With PET-OMat-S (machine-learned potential), we obtain for MgInAlO4 [R3m] a VRH shear modulus G of 67.29 GPa, an E_Hill of 176.2 GPa, an elastic modulus C11 of 240.4 GPa, an elastic modulus C12 of 116.8 GPa, an elastic modulus C13 of 104.1 GPa and an elastic modulus C33 of 256.8 GPa.

With GGA-PBEsol, we obtain for chalcopyrite AgInTe2 a VRH shear modulus G of 14.39 GPa, an E_Hill of 38.97 GPa, an elastic modulus C11 of 56.08 GPa, an elastic modulus C12 of 38.63 GPa, an elastic modulus C13 of 38.62 GPa and an elastic modulus C33 of 55.91 GPa.